Simulation summary

Compound; Symmetry; Case; Method; Result
TaNbMo6; P4/mmm; neutral Nb-on-Mo antisite (site 3 of 3), 32-atom cell; mBEEF; D(E) averaged from about 0.4 eV below to about 0.4 eV above E_F 0.532 states/eV per atom
YPtPdIn; P63mc; neutral Pt vacancy, 32-atom cell, from the pure elements; r2SCAN meta-GGA; defect formation enthalpy ΔH_f 2.1 eV
ZnBa2Si2O7; C2/c, monoclinic; Cl-on-O substitution (Cl_{O}) (site 4 of 4), 1/14 substitution; DFT (PBEsol); "total spin moment per cell 0.926 Bohr magnetons; largest local spin magnetic moment μ_spin 0.101 Bohr magnetons"
Sc2SiSe; R-3m; (11-20) surface, 5.7 Å film; BEEF-vdW; theoretical E_g 0.0 eV